Simulation summary

Compound, Symmetry, System, Theory, Remark, Result
BaCa3Pb8, "R32, no. 155", -, rev-vdW-DF2, -, density of states within about 0.4 eV of the Fermi level 0.497 states/eV per atom
PdFeOTe, "P4/nmm, no. 129", uniaxial strain ε = -1.5% along [110], GGA-PBEsol, -, lattice constant a 3.852 Å; lattice constant c 8.308 Å; density 8.244 g/cm³; mean distance to the nearest neighbour 2.310 Å; shortest distance from Fe to its first shell of neighbours 1.927 Å; longest distance from Fe to its first shell of neighbours 1.927 Å
Cs2GeS3, C2/m, -, HSE, -, theoretical band gap 3.55 eV
Ag3NbS2TeSe, "Cm, no. 8", "+2% biaxial strain in (001), no Poisson relaxation", HSE, -, theoretical band gap 2.06 eV
orthorhombic LaTaO4, -, uniaxial strain ε = -1% along [010], AM05, -, theoretical band gap 3.32 eV
Cd5S4Se, "R3m, no. 160", at p = 4 GPa, GGA-PBEsol, -, theoretical band gap 0.76 eV
B6As3PSb2, "P1, no. 1", -, RPA@r2SCAN, -, energy of mixing from B3As2Sb and B3P2Sb in the Imm2 structure 4.121 meV/atom
SrAg6F8, "R-3, no. 148", uniaxial strain ε = +1.5% along [1-100], r²SCAN, doubtful, static permittivity 10.3
NaTaF6, "Fm-3m, no. 225", -, MS-B86bl, doubtful, mean electron mass 9.13 electron masses
IrPSe, "P213, no. 198", -, vdW-DF2, -, energy of formation -0.50 eV per atom
InB4P3As2, "R3m, no. 160", at p = 1.5 GPa, r²SCAN, without LO-TO splitting, top optical phonon 779 cm⁻¹
Pb4S3Te, C2/m, -, HSE03, -, theoretical smallest direct gap 0.864 eV